First-principles data

formula	system	theory	remark	etch product desorption energy [eV]
NiCl2 (10-14) surface	reaction Ni(C2H5)* + Cl* → Ni vacancy + NiCl(C2H5)(g) at a top Ni atom (originally bonded to 5 Cl), cell area 1.44 nm²	r2SCAN+rVV10	not checked against measurements; another spin state is close in energy	2.57
amorphous HfF4	reaction HfCl2* + 2 F* → Hf vacancy + HfF2Cl2(g) at a top Hf atom (originally bonded to 6 F), 1.39 nm² cell	HSE06-D3(BJ)//r2SCAN+rVV10	not checked against measurements; one site of one small amorphous model	2.73
MgF2 (110) surface	reaction Mg(CH3)2* → Mg vacancy + Mg(CH3)2(g) at a top Mg atom (originally bonded to 5 F), cell area 1.58 nm²	ωB97M-V//r2SCAN+rVV10	not checked against measurements	3.04
fluorinated monoclinic ZrO2(-111), with 18.0 F per nm²	reaction ZrBr* + 3 F* → Zr vacancy + ZrF3Br(g) at a top Zr atom (originally bonded to already come out onto the surface, 6.4 Å from its site, and has 6 F), in a rebuilt form of the surface, 1.33 nm² cell	rev-vdW-DF2//r2SCAN+rVV10	not checked against measurements; a state may be metastable; the surface has many rebuilt forms, and lower ones may exist; the surface is metastable, as it has a lower form	1.98